Simulation summary

polar Pca2₁ phase of Hf0.5Zr0.5O2 doped with N on 3.12% of anion sites and compensated by vacancies on 1.56% of O sites, (111) film at -2% biaxial strain, one quasi-random Hf16Zr16O61N2 cell, single domain, axis 1 the long one and 3 along the polarization as counted from fluorite / r²SCAN+rVV10 (remark: not checked against measurements) / e33 -1.51 C/m2 / e31 -0.95 C/m2 / e32 -1.57 C/m2 / e15 -0.07 C/m2 / e24 0.74 C/m2
polar o-HfO2 co-doped on the cation sublattice with Si (6.25%) and Ti (6.25%), stress-free, one quasi-random Hf28Si2Ti2O64 cell, single domain, axis 1 the long one and 3 along the polarization as counted from fluorite / r²SCAN+rVV10 (remark: not checked against measurements; the polar phase is strongly distorted) / e33 -2.40 C/m2 / e31 -2.69 C/m2 / e32 -1.16 C/m2 / e15 -0.35 C/m2 / e24 0.67 C/m2